Simulation summary

Crystal	Symmetry	Case	Method	Remark	Step dipole moment per repeat unit (positive when it reduces the work function) [D]
nickel	Fm-3m	[11-2]-oriented open step edge on the (111) face, no reconstruction, monolayer-high, from the (243) vicinal surface with 7.3 Å wide terraces	r2SCAN+rVV10 on rescaled PBEsol geometries	such dipoles came out smaller than the few measured ones	0.292